{"compound": "orthorhombic Li5NBr2", "space_group": "Immm, orthorhombic", "system": "+3.38% [010]/[100] shear strain", "method": "rSCAN", "strain energy [meV/atom]": 1.511, "shear stress [GPa]": 0.835}
{"compound": "monoclinic ordered Na3GaAs1.5P0.5", "space_group": "Cm, monoclinic", "method": "PBEsol", "formation energy per atom [eV atom⁻¹]": -0.41}
{"compound": "monoclinic Sc4TiO8", "space_group": "C2/m, monoclinic", "system": "(010) in-plane biaxial strain of +1.5%", "method": "MACE-MPA-0 (machine-learned potential)", "strain energy [meV/atom]": 4.091, "half-trace of the in-plane stress tensor (compression negative) [GPa]": 3.406}
{"compound": "IrC2", "space_group": "Immm", "system": "on the lattice of IrB2", "method": "r²SCAN", "average nearest-neighbour interatomic distance [Å]": 1.673, "mean bond length between the C site and its 7 nearest neighbours [Å]": 2.210}
{"compound": "rhombohedral ZnIn4P4S", "space_group": "R3m, rhombohedral", "method": "r2SCAN+rVV10", "harmonic average of the effective mass of holes over crystal directions [m₀]": 0.228}
{"compound": "Rh2CdHg3", "space_group": "Cmmm", "system": "-3% uniaxial strain along [010]", "method": "SOGGA11", "mean atomic volume [Å³ per atom]": 18.4}
{"compound": "In4GaAl3Sb8", "space_group": "P-4m2", "method": "r²SCAN", "lattice constant a [Å]": 4.494, "cell length c [Å]": 25.43, "density [g/cm^3]": 5.120, "average nearest-neighbour interatomic distance [Å]": 2.722}
{"compound": "orthorhombic ordered Sr0.25Ba0.75S", "space_group": "Cmmm, orthorhombic", "method": "PBEsol+D3", "mean atomic volume [Å³ per atom]": 30.1}